Simulation summary

Rb2TeSOF4 in Cm, No. 8 by r²SCAN -> nearest-neighbor distance averaged over O atoms 1.800 Å, nearest-neighbor distance averaged over S atoms 2.276 Å
HPbOI in C2/m, No. 12 by r²SCAN+rVV10 -> nearest-neighbor distance averaged over O atoms 0.969 Å